Calculated properties

According to ωB97M-V//r2SCAN+rVV10, SiMe3(OEt) adsorbed on amorphous SiO2 with 4.1 OH per nm² (molecular adsorption, coverage 0.69 nm⁻²) (remark: the same calculation in r2SCAN+rVV10 missed its lab check; one small patch, and a learned potential made the glass; the surface is metastable, as it has a lower form) has a binding energy to the surface (negative if bound) of -1.07 eV. According to HSE06-D3//r2SCAN+rVV10, RuO4 at the mono-H-terminated Si(111) surface, one H per topmost Si (molecular adsorption, coverage 0.87 nm⁻²) (remark: not checked against measurements; at best metastable, as a reacted form is lower in r2SCAN+rVV10; a bond of the surface opens) has a binding energy to the surface (negative if bound) of -3.33 eV. At the rev-vdW-DF2 level, SiCl2 adsorbed on Si-terminated Mo5Si3(110) (remark: this method missed its lab check) shows a ΔE_ads (negative for stable adsorption) of -2.56 eV and an energy of formation from HCl(g), SiH4(g) and H2(g) of -2.76 eV. At the r2SCAN+rVV10 level, RuCp2 adsorbed on bare monoclinic HfO2(001) (molecular adsorption, coverage 0.95 nm⁻²) (remark: not checked against measurements; the surface is metastable, as it has a lower form; a bond of the surface opens) shows a binding energy to the surface (negative if bound) of -1.31 eV.